{"formula": "LaRhAs", "sg": "P63/mmc, hexagonal", "xc": "DFT-r2SCAN", "minimum rhodium–arsenic bond distance d_min [angstrom]": 2.47, "minimum lanthanum–rhodium bond distance d_min [angstrom]": 3.20, "minimum lanthanum–arsenic bond distance d_min [angstrom]": 3.21}
{"formula": "BaY2Si6", "sg": "P6/mmm, hexagonal", "xc": "DFT-r2SCAN", "nearest-neighbour spacing d(Si–Si) [angstrom]": 2.29, "minimum yttrium–silicon bond distance d_min [angstrom]": 3.18, "minimum barium–silicon bond distance d_min [angstrom]": 3.24}
{"formula": "C14H12Fe2N2O6", "sg": "P21/c", "xc": "r2SCAN+rVV10", "minimum hydrogen–carbon bond distance d_min [angstrom]": 1.08, "minimum carbon–oxygen bond distance d_min [angstrom]": 1.15, "minimum nitrogen–carbon bond distance d_min [angstrom]": 1.29, "minimum iron–carbon bond distance d_min [angstrom]": 1.75}
{"formula": "SrPbS2", "sg": "P4/mmm, tetragonal", "xc": "r2SCAN+rVV10", "minimum lead–sulfur bond distance d_min [angstrom]": 2.99, "minimum strontium–sulfur bond distance d_min [angstrom]": 2.99}
{"formula": "La2Co2Cu", "sg": "Immm, orthorhombic", "xc": "DFT-r2SCAN", "nearest-neighbour spacing d(Co–Co) [angstrom]": 2.38, "minimum cobalt–copper bond distance d_min [angstrom]": 2.59, "minimum lanthanum–copper bond distance d_min [angstrom]": 2.95}
{"formula": "La3Pd4Ga7", "sg": "C2/m", "xc": "DFT-r2SCAN", "minimum palladium–gallium bond distance d_min [angstrom]": 2.50, "minimum lanthanum–palladium bond distance d_min [angstrom]": 2.94, "minimum lanthanum–gallium bond distance d_min [angstrom]": 3.12}
{"formula": "Sr2Sn3Ge", "sg": "Imm2, orthorhombic", "xc": "DFT-r2SCAN", "minimum tin–germanium bond distance d_min [angstrom]": 2.72, "nearest-neighbour spacing d(Sn–Sn) [angstrom]": 2.84, "minimum strontium–germanium bond distance d_min [angstrom]": 3.48}
{"formula": "V8Ga2Al", "sg": "C2/m, monoclinic", "xc": "DFT-r2SCAN", "nearest-neighbour spacing d(V–V) [angstrom]": 2.52, "minimum vanadium–gallium bond distance d_min [angstrom]": 2.58, "minimum vanadium–aluminum bond distance d_min [angstrom]": 2.60}
{"formula": "La4Pt", "sg": "I4/m, tetragonal", "xc": "DFT-r2SCAN", "minimum lanthanum–platinum bond distance d_min [angstrom]": 3.13}
{"formula": "Sr2PdGa3", "sg": "Pmm2, orthorhombic", "xc": "DFT-r2SCAN", "nearest-neighbour spacing d(Ga–Ga) [angstrom]": 2.49, "minimum palladium–gallium bond distance d_min [angstrom]": 2.51, "minimum strontium–gallium bond distance d_min [angstrom]": 3.38, "minimum strontium–palladium bond distance d_min [angstrom]": 3.38}
{"formula": "Rh2VGa", "sg": "Pmmn, orthorhombic", "xc": "DFT-r2SCAN", "minimum rhodium–vanadium bond distance d_min [angstrom]": 2.54, "minimum rhodium–gallium bond distance d_min [angstrom]": 2.62}
{"formula": "SrRhZn2", "sg": "R-3m, rhombohedral", "xc": "DFT-r2SCAN", "minimum rhodium–zinc bond distance d_min [angstrom]": 2.53, "minimum strontium–zinc bond distance d_min [angstrom]": 3.19}
{"formula": "RbCrP2O5S2", "sg": "C2, monoclinic", "xc": "DFT-r2SCAN", "minimum phosphorus–oxygen bond distance d_min [angstrom]": 1.52, "minimum chromium–oxygen bond distance d_min [angstrom]": 1.99, "minimum phosphorus–sulfur bond distance d_min [angstrom]": 2.01, "minimum rubidium–oxygen bond distance d_min [angstrom]": 3.24}
{"formula": "HfTi2Ni4As4", "sg": "Pm, monoclinic", "xc": "DFT-r2SCAN", "minimum nickel–arsenic bond distance d_min [angstrom]": 2.32, "minimum titanium–arsenic bond distance d_min [angstrom]": 2.50, "minimum hafnium–arsenic bond distance d_min [angstrom]": 2.69}
{"formula": "Rb2ZnSe2", "sg": "Ibam, orthorhombic", "xc": "r2SCAN+rVV10", "minimum zinc–selenium bond distance d_min [angstrom]": 2.50, "minimum rubidium–selenium bond distance d_min [angstrom]": 3.46}
{"formula": "Cs2Mn(AsO4)(CO3)", "sg": "P21/m, monoclinic", "xc": "r2SCAN+U", "minimum carbon–oxygen bond distance d_min [angstrom]": 1.23, "minimum arsenic–oxygen bond distance d_min [angstrom]": 1.67, "minimum manganese–oxygen bond distance d_min [angstrom]": 1.88, "minimum cesium–oxygen bond distance d_min [angstrom]": 2.83}